Simulation summary

| compound | space group | system | theory | remark | result |
|---|---|---|---|---|---|
| CaCo2B2N | I4/mmm | - | r2SCAN | - | formation energy -0.61 eV per atom |
| SrSn2Se3 | P-3m1 | neutral Se vacancy defect (Vac_Se) (next to 6 Sn), 24-atom cell, μ_i = μ_i(pure element) | r2SCAN | - | formation energy 2.18 eV |
| Sr2HfSnO6 | I4/m | (100) facet, thickness t = 8.5 Å | PBEsol | - | ionization potential 6.03 eV |
| Ca3RhFeO6 | R-3c | neutral antisite Fe on the Rh sublattice (Fe_Rh), 44 atoms/cell | PBEsol0 | - | computed widest gap near the Fermi level 3.215 eV; computed gap between filled and empty levels 3.215 eV; net spin moment of the cell 25 μB; largest spin moment on one atom 4.096 μB |
| YSc2Ni3 | P4/mmm | (110) facet, thickness t = 9.0 Å | LDA | doubtful: it includes the strain energy of another functional's geometry | surface energy 1.38 J/m² |
| Nb6AlSn | Pm-3 | - | HSE06 | - | density of states within about 0.4 eV of the Fermi level 0.859 states/eV per atom |
| TiTaMo2 | P4mm | neutral antisite Ti on the Mo sublattice (Ti_Mo) (8-fold site), 32 atoms/cell | r2SCAN+D3(BJ) | - | density of states within about 0.4 eV of the Fermi level 1.035 states/eV per atom |
| Cs3MnI5 | I4/mcm | neutral I vacancy defect (Vac_I) (next to 6 Cs), 36 atoms/cell | optPBE-vdW | - | net spin moment of the cell 19 μB; largest spin moment on one atom 4.119 μB |